First-principles data

r²SCAN gives Hᵢ–Ga_{Ti} in rutile (TiO₂) (charge 0, C1 symmetry, atom: the defect's H, with 1 O and 1 Ti as neighbours) (remark: the perfect host has unstable modes in r2SCAN) a bond angle θ(O-H-Ti) of 64 degrees, a H···O distance to the nearest acceptor that the O–H bond points toward of 2.12 Å, an O···O distance to the nearest acceptor that the O–H bond points toward of 3.08 Å and an O-H···O angle to the nearest acceptor that the O-H bond points toward of 170 degrees.